Formula & Symmetry & Case & Functional & Remark & Result \\
\hline
strontium nickel germanide SrNi$_{2}$Ge$_{2}$ & I4/mmm & cell and coordinates from the r²SCAN meta-GGA & r2SCAN+SOC & - & resistivity–mean free path product for transport along a, constant-λ approximation 9.23 ×10⁻¹⁶ Ω m²; c-axis ρ₀λ figure of merit in the constant-mean-free-path approximation 15.1 ×10⁻¹⁶ Ω m²; ρ·λ (constant-MFP model, with ρ taken as 3/Tr σ) 10.6 ×10⁻¹⁶ Ω m² \\
gas-phase reaction AlH2(NEt2) → AlH2 + NEt2 & - & - & ωB97M(2)//PBE0-D3(BJ) & not checked against measurements & enthalpy of bond dissociation at 298 K 399.5 kJ/mol \\
gas-phase dissociation Si(vinyl)F2 → Si(vinyl)F + F & - & - & B2GP-PLYP-D3(BJ)//ωB97X-D3(BJ) & not checked against measurements & D_0 5.05 eV \\
clean (001)-oriented C54 TiSi$_{2}$ surface & - & C atom (bonded to 2 F and C) of intact adsorbed hexafluorobutadiene, adsorbate coverage of 0.64 per nm² & r2SCAN ΔSCF on r2SCAN+rVV10 geometries & not checked against measurements; the thin slab distorts; the surface is metastable, as it has a lower form; at best metastable, as a reacted form is lower & ΔBE(C 1s) vs. C bonded to 2 F and C in C$_{4}$F$_{6}$(g) after adding Φ of the adsorbate-free surface -3.19 eV; initial-state part of the C 1s XPS chemical shift relative to carbon with 2 F and one C as bonded neighbors in C$_{4}$F$_{6}$ vapor (work function of the surface before adsorption added) 0.34 eV; C 1s final-state shift vs. C bonded to 2 F and one C in gas-phase C$_{4}$F$_{6}$ after addition of the adsorbate-free substrate's work function -3.53 eV \\
SiCl$_{2}$CH$_{3}$* decomposition to CH$_{3}$* and SiCl$_{2}$* over the Si-terminated (210) facet of TiSi (lattice parameters ordered b < c < a) & - & - & harmonic transition-state theory on rev-vdW-DF2 & this method missed its lab check on barriers & log10 of the forward rate constant in s⁻¹ at 200 °C -0.9; log10 of the forward rate constant in s⁻¹ at 300 °C 1.5; log10 of the forward rate constant in s⁻¹ at 400 °C 3.2; log10(k$_{rev}$/s⁻¹) at 300 °C, per site at unit coverages 7.6 \\
amorphous indium gallium zinc oxide with an atomic ratio of In:Ga:Zn = 4:2:3 & - & Zn atom (bonded to 4 O at 1.86 to 2.12 Å), pristine, quenched model 4 & r2SCAN with semicore states & such values missed their lab check; a learned potential made the glass & nuclear quadrupole coupling constant C_Q of ⁶⁷Zn -30.2 MHz \\
beta-Si$_{3}$N$_{4}$ & P6$_{3}$/m & P atom occupying a N lattice site (P$_{N}$), N site surrounded by 3 Si atoms averaging 1.73 Å away, m$_{tot}$(q = +2) = 0 μB, m$_{tot}$(q = +1) = 1 μB & r²SCAN & one charge is never the lowest (negative U); such barriers missed their lab check, and real ones can be far lower & classical electron capture barrier at charge +2 from the configuration coordinate diagram 2.35 eV; Marcus activation energy for electron capture by the defect in charge state +2 0.84 eV; height of the crossing point above the initial-state minimum in the configuration coordinate diagram, hole capture at q = +1 0.11 eV; Marcus activation energy for hole capture by the defect in charge state +1 0.10 eV \\
dipolar dissociation (DD) channel e⁻ + SnH$_{2}$ → H⁻ + [SnH]⁺ + e⁻ (gas phase) & - & - & ωB97M-V//ωB97X-D3(BJ) & not checked against measurements & reaction threshold energy from thermochemistry at 0 K 9.09 eV \\